Simulation summary

| compound | space group | system | functional | remark | result |
|---|---|---|---|---|---|
| transition state of the gas-phase reaction HfCpCl3 + SiH3OH → Hf(OSiH3)Cl3 + CpH | - | singlet path; second reactant: a molecular model of a lone silanol, in its smallest model; surface modeled: silica | ωB97X-D3(BJ) | - | H-C distance (forming bond) 1.35 Å; H-C Mayer bond order (forming bond) 0.52 |
| glassy Ga2O3 | - | O atom (bonded to 3 Ga at 1.81 to 2.23 Å), quenched sample no. 3, free of defects | r2SCAN meta-GGA | such values missed their lab check; a learned potential made the glass | quadrupole coupling C_Q of ¹⁷O 4.18 MHz; field-gradient asymmetry η 0.04 |
| Al(CH3)3 adsorbed on Al/Rh-terminated RhAl(110) | - | - | rev-vdW-DF2 | this method missed its lab check on binding energies | harmonic free energy of adsorption at 10 Pa (200 °C) -0.10 eV; harmonic free energy of adsorption at 10 Pa (300 °C) 0.17 eV; harmonic free energy of adsorption at 10 Pa (400 °C) 0.44 eV |
| monoclinic hafnium(IV) oxide | P2_1/c | Li at an interstitial site, total magnetization (μB): 0 for q = +1, 1 for q = 0 | HSE06 hybrid DFT | one charge is never the lowest (negative U); such values missed their lab check | relaxation energy (charge +1, from the geometry of charge 0) 1.00 eV; Huang Rhys factor (charge +1, from the geometry of charge 0) 25; effective phonon energy (charge +1, along the +1/0 configuration coordinate) 33 meV; effective phonon energy (charge 0, along the +1/0 configuration coordinate) 30 meV |
| amorphous silicon oxycarbide with 9% C and no H (modelled as Si42C10O64) | - | reaction Si-O + HCl → Si-Cl + H-O of one molecule with one Si-O bond, at one 1.65 Å bond picked for a low transition state, with the attacked Si bonded to 3 O and 1 C, and the leaving O to 2 Si at an angle of 92° to the bond | r2SCAN+rVV10 | barely checked against measurements; the glass is a bond-switching model; probably about 0.2 eV too low, to judge by coupled cluster on molecules; the highest of 2 saddles | transition-state energy (relative to the free gas and the empty glass) 0.11 eV; activation barrier (from the molecule's lowest state beside the bond) 0.66 eV |
| ruthenium monoaluminide (RuAl) | Pm-3m | Ta-for-Ru substitution | r2SCAN meta-GGA | not checked against measurements | solution energy (against bulk Ta and bulk Ru) 0.52 eV |
| amorphous indium gallium zinc oxide (In:Ga:Zn = 4:2:3 in atomic ratio) with interstitial oxygen | - | at a site where it relaxes in charge state 0 to a peroxide ion, with O–In bonds of 2.11 and 2.29 Å on one O and 2.17 and 2.21 Å on the other | DD-PBE0 | a learned potential made the glass; not checked against measurements, and a related check on crystals missed; one site in one model | transition level below conduction band (0/-2) 0.93 eV; transition level above valence band (0/-2) 2.14 eV |
| polar o-Hf0.5Zr0.5O2 with 6.25% of the cations replaced by Y and 1.56% of the O sites left vacant as compensation | - | one Hf15Zr15Y2O63 quasi-random supercell as a single-domain (001) film, equibiaxial strain of +2%, Voigt axes set with 1 on the long axis and 3 on the polarization vector counted from the fluorite structure | r2SCAN+rVV10 | not checked against measurements | elastic constant C11 260 GPa; elastic constant C22 358 GPa; elastic constant C33 346 GPa; elastic constant C23 108 GPa; elastic constant C13 77 GPa; elastic constant C12 82 GPa |
| scandium trialuminide (Al3Sc) | Pm-3m | freestanding (110) thin film (t = 0.43 nm), 3 atomic planes, both outermost planes Al, [1-10] transport at 300 K | r2SCAN meta-GGA | not checked against measurements; magnetic here, unlike the bulk, perhaps spuriously; functionals differ widely on its moments | ballistic conductance per width 3.05 G₀/nm; ballistic conductance per cross-sectional area 0.544 ×10¹⁵ S/m²; ratio to the bulk's ballistic conductance per area 0.953; ratio to the bulk's conductivity (at the same constant relaxation time) 0.852; share of the ballistic conductance in the majority spin channel 43 % |
| free pair of neutral oxygen and iridium atoms | - | lowest state found, referenced to the free atoms | scalar-relativistic CCSD(T) | not checked against measurements | interaction energy (0.5 Å apart) 915.8 eV; interaction energy (0.6 Å apart) 496.5 eV; interaction energy (0.7 Å apart) 271.6 eV |
| amorphous indium gallium zinc oxide with an atomic ratio of In:Ga:Zn = 3:1:1 | - | O atom (bonded to 3 In at 2.06 to 2.15 Å) (the higher in coupling of 2 such), quenched sample no. 1, free of defects | LAK on r2SCAN geometries | such values missed their lab check; a learned potential made the glass | quadrupole coupling C_Q of ¹⁷O 3.92 MHz |
| Te(SiH3)⁺ + Cl + 2e⁻ channel in electron ionization of gaseous Te(SiH3)Cl | - | - | CCSD(T)//ωB97X-D3(BJ) | not checked against measurements | thermochemical threshold energy at 0 K 10.97 eV |